Calculated properties

Q: What does LDA give for tetragonal (P42/nmc) Hf0.5Zr0.5O2 with Sc on 6.25% of the cation sites and compensating vacancies on 1.56% of the O sites (clamped to the polar phase's (001) plane at -3% biaxial strain, in its own lowest orientation, one quasi-random Hf15Zr15Sc2O63 cell) (remark: the same calculation in r2SCAN+rVV10 missed its lab check)?
A: The average clamped static dielectric constant is 34.8, the out-of-plane static permittivity at constant strain, with the four-fold axis perpendicular to the film is 19.9, the lowest principal clamped static permittivity ε^S is 19.9, the ε2^S (static, ε1^S ≤ ε2^S ≤ ε3^S, principal values) is 38.6 and the largest principal static relative permittivity ε^S is 45.9.

Q: What does LDA give for monoclinic (P21/c) ZrO2 with La on 12.5% of the cation sites and compensating vacancies on 3.12% of the O sites, with the dopants clustered on neighbouring sites (σ = 0, Zr₂₈La₄O₆₂ supercell) (remark: a more distorted form of the stress-free monoclinic phase is lower)?
A: The average clamped static dielectric constant is 22.0, the lowest principal clamped static permittivity ε^S is 19.3, the ε2^S (static, ε1^S ≤ ε2^S ≤ ε3^S, principal values) is 22.5 and the largest principal static relative permittivity ε^S is 24.3.

Task: estimate the r2SCAN+rVV10 with PBEsol's Born charges and ε∞ result for perovskite SrTiO3 with 1 Si for Ti in 4 formula units (stress-free, space group P4/m, pseudocubic axes a ≤ b ≤ c, single domain at 0 K and fixed strain) (remark: this method missed its lab check; omits the quantum motion that keeps real SrTiO3 non-polar).
Answer: average static dielectric constant 106, εs along a 115, static εr along b 115 and c-axis static dielectric constant 87.5

Task: estimate the r2SCAN+rVV10 result for Hf₀.₅Zr₀.₅O₂:Ca (3.12 cat%) in the monoclinic P21/c phase with compensating V_O on 1.56% of sites (epitaxial constraint: polar phase (001), biaxial strain -2%, orientation of lowest energy for this phase, 1 SQS, Zr₁₆Hf₁₅CaO₆₃) (remark: not checked against measurements).
Answer: average clamped static dielectric constant 17.5, clamped static out-of-plane κ for the long axis along the film normal and the 2-fold axis in the film plane 15.1, mean high-frequency relative permittivity 4.71, lowest principal clamped static permittivity ε^S 14.8, ε2^S (static, ε1^S ≤ ε2^S ≤ ε3^S, principal values) 18.4 and largest principal static relative permittivity ε^S 19.2

Q: What does r2SCAN+rVV10 give for monoclinic (P21/c) HfO2 with Lu on 12.5% of the cation sites and Nb on 12.5% of the cation sites (stress-free, one quasi-random Hf24Lu4Nb4O64 cell)?
A: The average clamped static dielectric constant is 18.9, the lowest principal clamped static permittivity ε^S is 15.2, the ε2^S (static, ε1^S ≤ ε2^S ≤ ε3^S, principal values) is 19.8 and the largest principal static relative permittivity ε^S is 21.7.

Q: What does r2SCAN+rVV10 give for polar orthorhombic (Pca21) HfO2 with La on 3.12% of the cation sites, Sc on 3.12% of the cation sites and compensating vacancies on 1.56% of the O sites (stress-free, one quasi-random Hf30LaScO63 cell)?
A: The average clamped static dielectric constant is 21.4, the static dielectric tensor component ε11 at fixed strain, with 1 along the long axis a is 19.4, the b-axis static k value at fixed strain is 22.4 and the ε33^S (static, polar axis c) is 22.5.

Task: estimate the HSE06 result for cobalt-doped HfO₂ in the polar Pca2_1 phase, Co on 9.38% of cation sites with compensating V_O on 4.69% of O sites (zero pressure, one Hf₂₉Co₃O₆₁ SQS).
Answer: average clamped static dielectric constant 21.5, static dielectric tensor component ε11 at fixed strain, with 1 along the long axis a 18.4, b-axis static k value at fixed strain 22.1 and ε33^S (static, polar axis c) 23.9

Q: What does LDA give for rutile TiO2 with 1 Nd for Ti and 1 F for O in 8 formula units (lowest arrangement found, stress-free, space group P1, the ideal rutile cell's axes a ≤ b, single domain at 0 K and fixed strain) (remark: the same calculation in r2SCAN+rVV10 missed its lab check; the rutile cell is partly reconstructed; the cell is polar, so this may be a frozen ferroelectric's response; undoped rutile TiO2 comes out much too soft)?
A: The average static dielectric constant is 34.6, the εs along a is 29.9, the static εr along b is 30.1 and the c-axis static dielectric constant is 43.8.